DFT results

Within a learned potential (on structures that it relaxed and DFT didn't), β-lithium nitride (P63/mmc) (ion: Li, by: vacancy, directions: 3) is found to have an Em(V_Li) for 3D percolation (MLIP) of 0.12 eV.

Within a learned potential (on structures that it relaxed and DFT didn't), Li2ZnF4 (Fd-3m) (ion: Li, by: vacancy, directions: 3) is found to have an Em(V_Li) for 3D percolation (MLIP) of 0.44 eV.